Formula & Method & Remark & Result \\
\hline
CCCCC(ads) → CCC(ads) + C2(ads) on η2-phase CuAl(001), Al/Cu-terminated, Miller indices referred to axes b < c < a & optB88-vdW//rev-vdW-DF2 & the same calculation in rev-vdW-DF2 missed its lab check; the barrier may be far too high, as the path may not begin at the reactant's lowest pose & Ea from the adsorbed reactant 1.85 eV \\
reaction Ti(N(CH3)2)3(Cp)* → Ti(cyclo[CCHCHCHCH])(N(CH3)2)3* + H* on Si-terminated C54-TiSi2(111) & r2SCAN+rVV10//rev-vdW-DF2 & the same calculation in rev-vdW-DF2 missed its lab check & Ea from the adsorbed reactant 1.11 eV; transition-state level on the energy profile, with the gas-phase reactant as zero -0.25 eV \\